Compound	Symmetry	Method	Remark	Magnetic moment per atom [μB per atom]
Sc₄SbTe₃	No. 139	r²SCAN	-	0.00
Sr2Bi4Ti5O18	Aea2	HSE06	-	0.00
Ag₂CdSiS₄	No. 121	r2SCAN+rVV10	-	0.00
HfNi₃Ge₂	No. 12	r²SCAN	the magnetic order is undecided	0.00
Na2MnTeO6	R3	r2SCAN+U	the magnetic order is undecided	0.30
Na₄Mn₅O₁₂	No. 15	r²SCAN	-	0.71
HfIrZn	No. 63	r²SCAN	-	0.00
Sr₂Nb₂O₇	No. 12	r²SCAN	-	0.00
rhombohedral NdOF	No. 166	rev-vdW-DF2	4f moments left out	0.00
MgZn₃O₄	No. 8	r²SCAN	-	0.00
Sr₂SbBr	No. 166	r2SCAN+rVV10	-	0.00
Cu₅Ge	No. 155	PBEsol	-	0.00
BiMn₂O₆	No. 162	r²SCAN	-	0.58
Zr2N2S	P63/mmc	vdW-DF3-opt2	-	0.00
Nb₄Cu₃	No. 191	r²SCAN	-	0.00
SrLaMnNbO₆	No. 7	r2SCAN+U	-	0.00
anticotunnite Cs₂S	-	r2SCAN+U+rVV10	-	0.00
Tb5ZnTe4	I4/m	r2SCAN+rVV10	4f moments left out	0.00
SrMnTeO₆	No. 149	r2SCAN+U	-	0.00
MgSnO₃	No. 161	HSEsol	-	0.00
RbCo₃O₆	No. 12	r²SCAN	-	0.00
CaYAlO₄	No. 107	r²SCAN	-	0.00
KAg₂PS₄	No. 121	r2SCAN+rVV10	-	0.00
Ag₃SiS₄	No. 31	r²SCAN	-	0.00
BaTeO₃	No. 11	r2SCAN+rVV10	-	0.00
Sc₂RuIr	No. 225	r²SCAN	-	0.00
Ti₂VTe₄	No. 12	r2SCAN+rVV10	-	0.14
La2Zn3Al6	P-62m	r²SCAN	-	0.00
InB3O6	Pca21	r²SCAN	-	0.00
PdCr₂O₆	No. 136	r2SCAN+U	-	0.44
LaFeRhSi₂	No. 129	r²SCAN	-	0.00
BaNiS2	P4/nmm	r2SCAN+rVV10	-	0.00